First-principles data

r²SCAN predicts that a (001)-oriented surface of LaPd2SbP (space group P4/nmm) (terminated by half a plane of Sb, with La beneath) has a work function Φ of 4.41 eV.
r²SCAN gives a (31-42)-oriented surface of Sr6YRh(BO3)6 (space group R-3) (terminated by Sr (out of Sr2BO), with O, half a plane of O, half a plane of O, SrBO (out of Sr2BO) and SrB2O3 beneath, from the bulk band edges) a CBM depth below vacuum of 2.04 eV.
r²SCAN gives Al on the Hf site next to Lu on the Hf site (Al(Hf)–Lu(Hf)) in monoclinic HfO2 (space group P21/c) a metastable (−1/−2) double acceptor level above the valence band of 0.58 eV.
r²SCAN gives a (10-11)-oriented surface of Ba3In4O9 (space group R32) (terminated by 2 O, with Ba beneath, from the bulk band edges) a VBM depth below vacuum of 5.15 eV.